Calculated properties

With the study of doping limits (r²SCAN+rVV10, against HSE06's band edges), we obtain for chalcopyrite LiAlTe2 a n-type doping limit below the conduction-band bottom of 0.87 eV and a p-type doping limit above the valence-band top of 0.29 eV.
With the study of doping limits (r²SCAN, against HSE06's band edges), we obtain for Ca3In2Ge3O12 (Ia-3d) a n-type doping limit below the conduction-band bottom of -0.15 eV, a p-type doping limit above the valence-band top of 1.30 eV and a lower doping limit of -0.15 eV.
With the study of doping limits (r²SCAN, against HSE06's band edges), we obtain for Cu2SiSeS2 (Cmc21) a n-type doping limit below the conduction-band bottom of 1.04 eV, a p-type doping limit above the valence-band top of -0.44 eV and a lower doping limit of -0.44 eV.
With the study of doping limits (r²SCAN, against HSE06's band edges), we obtain for stannite CuZn2InS4 (I-42m) a n-type doping limit below the conduction-band bottom of 0.44 eV, a p-type doping limit above the valence-band top of 0.42 eV and a lower doping limit of 0.42 eV.
With the study of doping limits (r²SCAN+rVV10, against HSE06's band edges), we obtain for In3AlSb4 (P-43m) a n-type doping limit below the conduction-band bottom of -0.39 eV, a p-type doping limit above the valence-band top of -0.53 eV and a lower doping limit of -0.53 eV.
Calculations on Ca3SnSe4 (P4/mmm) with the study of doping limits (r²SCAN, against HSE06's band edges) yield a n-type doping limit below the conduction-band bottom of 0.56 eV and a p-type doping limit above the valence-band top of -0.96 eV.
With the study of doping limits (r²SCAN+rVV10, against HSE06's band edges), we obtain for TlGaTe2 (I4/mcm) a n-type doping limit below the conduction-band bottom of -0.15 eV, a p-type doping limit above the valence-band top of -0.48 eV and a lower doping limit of -0.48 eV.
With the study of doping limits (r²SCAN, against HSE06's band edges), we obtain for Ag6Mo10O33 (P-1) a n-type doping limit below the conduction-band bottom of 0.833 eV and a p-type doping limit above the valence-band top of 1.45 eV.
With the study of doping limits (r²SCAN, against HSE06's band edges), we obtain for BaCu2Se2 (I4/mmm) a n-type doping limit below the conduction-band bottom of 1.07 eV.
Calculations on chalcopyrite ZnSiP2 (I-42d) with the study of doping limits (r²SCAN, against HSE06's band edges) yield a n-type doping limit below the conduction-band bottom of -0.07 eV and a p-type doping limit above the valence-band top of -0.08 eV.
With the study of doping limits (r²SCAN, against HSE06's band edges), we obtain for LaPO4 (P21/c) a n-type doping limit below the conduction-band bottom of 1.65 eV and a p-type doping limit above the valence-band top of 1.25 eV.
With the study of doping limits (r²SCAN+rVV10, against HSE06's band edges), we obtain for PrAsTe (Pnma) a n-type doping limit below the conduction-band bottom of -0.676 eV and a p-type doping limit above the valence-band top of -0.57 eV.
Calculations on CaHo2Te2Se2 (P2/m) with the study of doping limits (r²SCAN+rVV10, against HSE06's band edges) yield a n-type doping limit below the conduction-band bottom of -0.36 eV and a p-type doping limit above the valence-band top of 0.74 eV.
With the study of doping limits (r²SCAN+rVV10, against HSE06's band edges), we obtain for Cu2HgSiS4 (Pmn21) a n-type doping limit below the conduction-band bottom of 0.74 eV and a p-type doping limit above the valence-band top of 0.14 eV.
Calculations on CuCd2InS4 (I-42m) with the study of doping limits (r²SCAN, against HSE06's band edges) yield a n-type doping limit below the conduction-band bottom of -0.05 eV, a p-type doping limit above the valence-band top of 0.57 eV and a lower doping limit of -0.05 eV.
With the study of doping limits (r²SCAN+rVV10, against HSE06's band edges), we obtain for Cs2Au2SnS4 (Fddd) a n-type doping limit below the conduction-band bottom of 0.60 eV, a p-type doping limit above the valence-band top of 0.40 eV and a higher doping limit of 0.60 eV.